Simulation summary

Calculations on CaCu2O4 (space group #88) with strained cells' levels (r2SCAN, without spin-orbit coupling) yield an electron DP constant of 1.4 eV. Calculations on Ga4SbAs3 (space group P-43m) with strained cells' levels (r2SCAN, without spin-orbit coupling) yield an electron DP constant of 5.9 eV. Calculations on Ca2W3O8 (space group #8) with strained cells' levels (r2SCAN, without spin-orbit coupling) yield an electron DP constant of 0.8 eV. Calculations on MgZn4S5 (space group #82) (temperature: 600, bands: hse06, carriers: electrons, doping: 19) with strained cells' levels (r2SCAN, without spin-orbit coupling) yield an electron DP constant of 6.1 eV. Calculations on ScAlCO (space group #166) (temperature: 300, bands: hse06, carriers: electrons, doping: 19) with strained cells' levels (r2SCAN, without spin-orbit coupling) yield an electron DP constant of 2.3 eV. Calculations on MgCd2Te3 (space group #44) (temperature: 600, bands: hse06, carriers: electrons, doping: 19) with strained cells' levels (r2SCAN, without spin-orbit coupling) yield an electron DP constant of 4.5 eV. Calculations on Cu2CdSiSe4 (space group I-42m) (temperature: 600, bands: hse06, carriers: electrons, doping: 19) with strained cells' levels (r2SCAN, without spin-orbit coupling) yield an electron DP constant of 6.0 eV. Calculations on Cd2GeSiAs4 (space group #82) with strained cells' levels (r2SCAN, without spin-orbit coupling) yield an electron DP constant of 7.5 eV. Calculations on CuPt-ordered Ga2AsP with strained cells' levels (r2SCAN, without spin-orbit coupling) yield an electron DP constant of 3.8 eV. With strained cells' levels (r2SCAN, without spin-orbit coupling), we obtain for stannite Cu2ZnGeS4 (space group I-42m) an electron DP constant of 6.2 eV. Calculations on CuGa3P2Se2 (space group #115) (temperature: 300, bands: hse06, carriers: electrons, doping: 19) with strained cells' levels (r2SCAN, without spin-orbit coupling) yield an electron DP constant of 6.3 eV. Calculations on ScInS3 (space group Cmc21) with strained cells' levels (r2SCAN, without spin-orbit coupling) yield an electron DP constant of 1.1 eV. Calculations on Ag2CdSiTe4 (space group #82) (temperature: 600, bands: hse06, carriers: electrons, doping: 19) with strained cells' levels (r2SCAN, without spin-orbit coupling) yield an electron DP constant of 5.5 eV. With strained cells' levels (r2SCAN, without spin-orbit coupling), we obtain for SrBi2Te4 (space group #166) (temperature: 600, bands: hse06, carriers: electrons, doping: 19) an electron DP constant of 3.4 eV. With strained cells' levels (r2SCAN, without spin-orbit coupling), we obtain for GaAlTe3 (space group #9) an electron DP constant of 2.0 eV. Calculations on Ca2P2Se6 (space group #14) with strained cells' levels (r2SCAN, without spin-orbit coupling) yield an electron DP constant of 0.8 eV. Calculations on Cu2CdO4 (space group #88) with strained cells' levels (r2SCAN, without spin-orbit coupling) yield an electron DP constant of 1.5 eV. Calculations on normal spinel MgIn2S4 with strained cells' levels (r2SCAN, without spin-orbit coupling) yield an electron DP constant of 2.3 eV. With strained cells' levels (r2SCAN, without spin-orbit coupling), we obtain for Ga4GeSb2Se (space group I-42m) an electron DP constant of 5.4 eV. Calculations on Cu2CdSiTe2Se2 (space group #42) with strained cells' levels (r2SCAN, without spin-orbit coupling) yield an electron DP constant of 4.5 eV. With strained cells' levels (r2SCAN, without spin-orbit coupling), we obtain for Cu2AlBSe4 (space group #82) an electron DP constant of 7.0 eV. With strained cells' levels (r2SCAN, without spin-orbit coupling), we obtain for chalcopyrite BeGeAs2 an electron DP constant of 1.3 eV. Calculations on Tl2Cu2ZrTe4 (space group C222) with strained cells' levels (r2SCAN, without spin-orbit coupling) yield an electron DP constant of 1.5 eV. Calculations on W3TeO12 (space group P1) with strained cells' levels (r2SCAN, without spin-orbit coupling) yield an electron DP constant of 2.1 eV. Calculations on Re2SeS3 (space group #2) with strained cells' levels (r2SCAN, without spin-orbit coupling) yield an electron DP constant of 2.0 eV. With strained cells' levels (r2SCAN, without spin-orbit coupling), we obtain for CdI2-type GeI2 (space group #164) an electron DP constant of 4.0 eV. With strained cells' levels (r2SCAN, without spin-orbit coupling), we obtain for MgZn3Te4 (space group I-42m) (temperature: 300, bands: hse06, carriers: electrons, doping: 18) an electron DP constant of 5.6 eV. Calculations on hexagonal Y2O2S (space group #164) with strained cells' levels (r2SCAN, without spin-orbit coupling) yield an electron DP constant of 0.7 eV. With strained cells' levels (r2SCAN, without spin-orbit coupling), we obtain for In3AlP4 (space group I-42m) (temperature: 900, bands: hse06, carriers: electrons, doping: 19) an electron DP constant of 6.3 eV. Calculations on AgGaTeS (space group #9) with strained cells' levels (r2SCAN, without spin-orbit coupling) yield an electron DP constant of 6.3 eV. With strained cells' levels (r2SCAN, without spin-orbit coupling), we obtain for Cd4BeIn2Te8 (space group #119) (temperature: 300, bands: hse06, carriers: electrons, doping: 19) an electron DP constant of 2.7 eV. Calculations on HgZnS2 (space group R3m) with strained cells' levels (r2SCAN, without spin-orbit coupling) yield an electron DP constant of 5.4 eV.